Q: What does r²SCAN give for a N-on-B antisite defect (N_{B}) in h-boron nitride [P6_3/mmc] (+2 charge state, lattice parameters fixed at experimental values) (remark: such values missed their lab check, which had only other elements)?
A: The B 1s core-electron binding energy shift ΔCEBE referenced to defect-free bulk (initial-state model, mean of 6 atoms at a distance of 2.5 Å from the defect centre) is 2.77 eV and the initial-state B 1s core-level shift ΔEB with respect to the perfect crystal for the atom at 3.6 Å from the defect centre is 1.05 eV.